ordered Ge₀.₂₅Si₀.₇₅ (Pmmn, No. 59) by hybrid DFT (HSE06) => lattice constant a 3.888 Å, b 7.775 Å, c 5.486 Å, crystallographic density D_x 3.142 g cm⁻³, average nearest-neighbor distance 2.363 Å, minimum interatomic distance excluding H atoms 2.352 Å
Co₅Cu₂Ta (I4/mmm, No. 139) by DFT (r2SCAN) => lattice constant a 3.497 Å, c 15.45 Å, crystallographic density D_x 10.60 g cm⁻³, average nearest-neighbor distance 2.473 Å, average distance from Ta to its 12 nearest neighbors 2.591 Å